Computed values

At the ωB97M-V//ωB97X-D3(BJ) level, the gas-phase dissociation GaMe(OSiH3) → GaMe + SiH3O (remark: not checked against measurements) shows a bond dissociation energy at 0 K of 3.05 eV.
At the transition-state theory on r2SCAN+rVV10 level, the reaction Ru(EtCp)2 → C14H17Ru* + H* (by C-H scission; Ru(EtCp)2 = bis(ethylcyclopentadienyl)ruthenium) at a full inhibitor layer of benzenethiol (bound by PhSH → C6H5* + S* + ½ H2; 1.9 per nm²) on clean Ru(0001) (1.57 nm² cell, gas at 10 Pa) (remark: not checked against measurements; an unconfirmed saddle; the inhibitors move aside, over an unknown barrier; with estimated vibrations) shows a Arrhenius activation energy of the reaction from the adsorbed state (250 °C) of 3.11 eV, a log10 of the prefactor of the reaction from the adsorbed state in s⁻¹ (250 °C) of 12.8, a log10 of the rate constant of the reaction from the adsorbed state in s⁻¹ (250 °C) of -17.2, a log10 of the reverse rate constant in s⁻¹ (250 °C) of -3.1 and a log10 of the reaction probability per collision (250 °C) of -27.7.
At the r²SCAN level, an O atom (neighbours Ga at 1.86 Å (which has 4 O), Ga at 1.88 Å (3 O), In at 2.15 Å (5 O); 2.36 Å from the defect) at an O vacancy (charge +1; the missing O was bonded to 2 In and 1 Ga; nearest metals Ga at 1.7 Å, In at 2.3 Å, In at 2.3 Å, Ga at 3.3 Å and Zn at 3.3 Å) in amorphous InGaZnO4 of low density (4.75 g/cm³) (remark: not checked against measurements; a learned potential made the glass; this form is never the stable one in HSE06) shows an isotropic ¹⁷O hyperfine coupling of -124 MHz, a principal ¹⁷O hyperfine value (smallest in size) of -116 MHz, a principal ¹⁷O hyperfine value (middle in size) of -117 MHz and a principal ¹⁷O hyperfine value (largest in size) of -137 MHz.
According to r2SCAN+rVV10, an unsupported (110) slab of rutile TiO2 (space group P42/mnm) containing 3 cation layers (bare) (remark: not checked against measurements) has a mean cation Bader charge in cation layer 1 (counted from the surface, mean of both faces) of 2.32 e and a mean cation Bader charge in cation layer 2 (counted from the surface, mean of both faces) of 2.35 e.
At the LAK on r2SCAN geometries level, an O atom (neighbours Zn at 1.90 Å (which has 4 O), Zn at 2.01 Å (4 O), Zn at 2.06 Å (5 O), In at 2.14 Å (5 O); 5.07 Å from the defect) at interstitial H (charge 0; as H on metal; nearest metals Zn at 1.7 Å, Zn at 1.7 Å, Zn at 2.8 Å, Zn at 3.0 Å and Zn at 3.1 Å) in amorphous 1:3:6 indium-gallium-zinc oxide (remark: a learned potential made the glass; the structure isn't a minimum in HSE06; this form is never the stable one in HSE06) shows a net s spin on the atom (in its PAW sphere) of 0.002 electrons and a net p spin on the atom (in its PAW sphere) of 0.091 electrons.
At the r²SCAN level, the nitrogen-aluminum pair (N_{O}–Al_{Zn}) in ZnO (charge 0, atom: Al with 1 N at 1.81 Å and 3 O at 1.81 Å, part of the defect) shows a Bader charge of Al (ground state) of 2.45 e.
At the GGA-PBEsol level, monoclinic HfO2 (P21/c) (clamped to the polar phase's (111) plane at 0% biaxial strain, in its own lowest orientation) (remark: not checked against measurements; the monoclinic phase is strongly distorted) shows an energy relative to the polar Pca21 film of 35.7 meV per formula unit.
According to r²SCAN, an O atom (bonded to 3 Ga; 3.04 Å from the defect) at an O vacancy (charge 0; the missing O was bonded to 1 In and 2 Ga; nearest metals Ga at 1.5 Å, Ga at 1.5 Å, In at 2.3 Å, Ga at 2.7 Å and Ga at 3.5 Å) in amorphous 2:3:1 indium-gallium-zinc oxide (remark: such values missed their lab check; a learned potential made the glass) has a quadrupole coupling C_Q of ¹⁷O of 4.32 MHz and a field-gradient asymmetry η of 0.88.
According to r2SCAN+rVV10, one CO2 molecule in a-Si:H with 10 at.% H (H12Si108 model) (at one cell's lowest site, centred 2.11 Å from the nearest atom of the undisturbed glass, closest contact O to H 2.26 Å, at rest) (remark: a learned potential made the glass; for the intact gas, which may also react with the glass) has a Bader charge of the molecule of -0.10 e, a longest bond length in the molecule of 1.169 Å, a largest displacement of an atom of the glass of 0.40 Å and a strain energy of the glass of 0.16 eV.
At the transition-state theory on ωB97M-V//r2SCAN+rVV10 level, the reaction O-H* + Hf(NO3)4 → O-Hf(NO3)3* + HNO3 on amorphous SiO2 with 4.1×10¹⁴ OH/cm² (1.45 nm² cell, gas at 10 Pa) (remark: not checked against measurements; one patch of a glass that a learned potential made; the slab has a lower form) shows a Arrhenius activation energy of desorption of the gaseous product (250 °C) of 0.59 eV and a log10 of the rate constant of desorption of the gaseous product in s⁻¹ (250 °C) of 12.4.
At the r2SCAN+rVV10 level, BH3 on clean NiSi(010) (Pnma setting, b the shortest axis) (coverage 0.89 per nm², intact) (remark: not checked against measurements; the thin slab distorts; counts from the monomer, though the vapour can be largely dimers; the surface is metastable, as it has a lower form) shows an adsorption energy (negative if bound) of -2.05 eV.
According to TASK on r2SCAN geometries, Sn-substituted InGaZnO4 (R3m, 25% of the Zn sublattice, 3.1×10²¹ cm⁻³) (crystal with Ga and Zn in separate layers, periodic array of neutral dopants, at the undoped r2SCAN lattice, no spin-orbit coupling) (remark: not checked against measurements) has a shift of the valence band edge on doping (aligned at the host's cores) of -0.390 eV, a spectral weight kept by the valence band edge of 77 % and a share of the valence band edge on Sn of 0.6 %.
At the r²SCAN level, the vacancy-germanium pair (V_{N}–Ge_{Al}) in AlN (charge +2) shows a Bader charge of N (mean over 3 atoms 2.4 Å from the defect's centre) of -2.14 e, a Bader charge of Al (mean over 2 atoms 2.5 Å from the defect's centre) of 2.29 e, a Bader charge of Al (one atom 2.7 Å from the defect's centre) of 2.35 e, a Bader charge of Al (one atom 2.9 Å from the defect's centre) of 2.42 e, a Bader charge of N (one atom 3.0 Å from the defect's centre) of -2.41 e and a Bader charge of N (mean over 3 atoms 3.2 Å from the defect's centre) of -2.41 e.
According to CCSD(T)//ωB97X-D3(BJ), the CFBr⁻ + F dissociation channel of electron attachment to an isolated CF2Br molecule (remark: not checked against measurements) has a thermochemical threshold energy at 0 K of 2.67 eV.
At the ωB97M-V//ωB97X-D3(BJ) level, the gas-phase dissociation HfCp2(NH2)2⁺ → HfCp(NH2)2 + Cp⁺ (remark: not checked against measurements) shows a dissociation energy at 0 K of 5.09 eV.
According to transition-state theory on CCSD(T)//PBE0-D3(BJ), the gas-phase reaction P(OtBu)3 + NH3 → P(NH2)(OtBu)2 + tBuOH (remark: not checked against measurements; the barrier from the reactants' complex may be much higher) has a log10 of the rate per molecule in s⁻¹ under 100 Pa of the co-reactant (200 °C) of -15.9, a log10 of the rate per molecule in s⁻¹ under 100 Pa of the co-reactant (300 °C) of -12.8 and a log10 of the rate per molecule in s⁻¹ under 100 Pa of the co-reactant (400 °C) of -10.6.
At the ωB97M-V/SMD//B3LYP-D4 level, Si–O hydrolysis (cluster: Si(OSiH3)3-OSiH3, model for: SiO2, reagent and solvent: water) (3 further explicit waters, in pure water, associative path) (remark: this method missed its lab check) shows a Gibbs energy of the reactant complex relative to the separated reactants (25 °C) of 29.3 kJ/mol, a Gibbs energy of the first intermediate relative to the separated reactants (adduct, 25 °C) of 60.8 kJ/mol, a Gibbs energy of the second intermediate relative to the separated reactants (adduct, 25 °C) of 89.0 kJ/mol and a Gibbs energy of the product complex relative to the separated reactants (25 °C) of 31.5 kJ/mol.
According to ωB97X-D3(BJ), gaseous FeCp(SiH3)(CO)⁻ (doublet, anion of: carbonyl(cyclopentadienyl)(silyl)iron) has a Hirshfeld spin population on the silyl ligand of -0.02 and a Hirshfeld spin population on the carbonyl ligand of -0.10.
According to HSE06 (relaxed in HSE06), oxygen interstitial defect in a-In-Ga-O, In/Ga = 1/2 (mean over sites, Fermi level at the conduction band minimum, against ½O2) (remark: a learned potential made the glass; not checked against measurements, and a related check on crystals missed) has a formation energy (charge 0) of 1.03 eV, a formation energy (charge -1) of 0.18 eV and a formation energy (charge -2) of -1.45 eV.
According to ωB97X-D3(BJ), gaseous TaCl5(C2H4)⁻ (doublet, anion of: pentachloro(ethylene)tantalum) has a shortest Ta-Cl distance (center to ligand) of 2.355 Å, a longest Ta-Cl distance (center to ligand) of 2.418 Å, a Ta-C distance (center to ligand) of 2.508 Å, a smallest C2H4-Ta-Cl angle of 82 degrees, a largest C2H4-Ta-Cl angle of 180 degrees and a smallest Cl-Ta-Cl angle of 87 degrees.
According to PBEsol with a finer k-mesh on r2SCAN+rVV10 geometries, a shorted capacitor of tetragonal (P4mm) PbTiO3 (001) between Pt(001) electrodes (17 cation planes thick, ending in PbO, fcc Pt strained to fit the film, single domain, with Ba in place of all the outermost cations at its top interface, at the bottom electrode) (remark: the same calculation in r2SCAN+rVV10 missed its lab check; carriers spilled into the film in r2SCAN+rVV10, so barriers and fields reflect a pinned band edge, not the interface; an interface reacted; includes any change in the interface's bonding) has a change in the electron barrier on polarization switching (pointing away from the electrode minus toward it) of 0.22 eV.
According to RPBE ΔSCF on r2SCAN+rVV10 geometries, an In atom (bonded to 3 C, and to 2 Si of the surface) of intact adsorbed InMe3 on TiSi2(001) (Strukturbericht C54, clean surface) (coverage 0.64 per nm²) (remark: not checked against measurements; the thin slab distorts; the surface is metastable, as it has a lower form; at best metastable, as a reacted form is lower) has a core-level In 3d5/2 binding-energy shift (relative to In bonded to 3 C in gaseous InMe3, after adding the adsorbate-free surface's work function) of -2.92 eV.
At the r2SCAN+rVV10 level, wurtzite ZnO with In on 12.5% of the cation sites and compensating vacancies on 6.25% of the cation sites (stress-free, one quasi-random Zn39In6O48 cell) shows a mean Bader charge of Zn of 1.29 e, a mean Bader charge of In of 1.87 e and a mean Bader charge of O of -1.28 e.
According to PBE0-D3(BJ) on r2SCAN+rVV10 geometries, the reaction C=C + H2O → C(OH)-CH of one molecule with one C=C bond in hydrogenated amorphous carbon (a-C:H) with 36% H (modelled as C96H54) (at one 1.33 Å bond picked as typical, with the attacked C bonded to 3 C, and the double bond's other C to 3 C at angles of 108° and 125° to the bond) (remark: the glass is a bond-switching model; the highest of 2 saddles) has a theoretical gap of the cell at Γ (at the transition state) of 3.13 eV.